First-principles data

WC gives tetragonal InLiO$_{2}$ (space group I4$_{1}$/amd, #141) (+2% biaxial strain in the (001) plane) an electron effective mass m* of 0.30 mₑ.

PBEsol gives orthorhombic Ga$_{3}$NP$_{2}$ (space group Imm2, #44) a calculated band gap of 0.28 eV.

HSE06@PBE predicts that trigonal BeCdSSe (space group P3m1, #156) (-2.4% biaxial strain in the (0001) plane) has a calculated direct band gap of 1.627 eV.

PBEsol+U gives hexagonal MgO$_{2}$Zn (space group P$\bar{6}$m2, #187) (-3% biaxial strain in the (0001) plane) a hole effective mass (harmonic mean over directions) of 1.087 mₑ, an energy difference ΔE with respect to the unstrained lattice of 18.22 meV per atom and a mean biaxial stress (tension positive) of -9.492 GPa.

GFN1-xTB (tight binding) predicts that cubic AsGa (-3% biaxial strain in the (111) plane) has an energy difference ΔE with respect to the unstrained lattice of 16.65 meV per atom and a mean biaxial stress (tension positive) of -3.969 GPa.

PBE predicts that tetragonal AlCoRhTi (space group P4mm, #99) (remark: doubtful) has an unscreened plasma frequency along c of 2.114 eV.

PBEsol gives cubic PdSnTi (space group F$\bar{4}$3m, #216) (on the lattice of HfPdSn) a hole effective mass (harmonic mean over directions) of 0.950 mₑ.

PBEsol predicts that D022 Al$_{3}$Ta has a density of states N(E) averaged over approximately E$_{F}$ ± 0.4 eV of 0.188 states/eV per atom, a Voigt–Reuss–Hill shear modulus of 109.6 GPa, a Young's modulus (Voigt–Reuss–Hill average) of 260.4 GPa, an elastic stiffness coefficient c$_{11}$ of 260.2 GPa, an elastic stiffness coefficient c$_{12}$ of 102.5 GPa and an elastic stiffness coefficient c$_{13}$ of 59.44 GPa.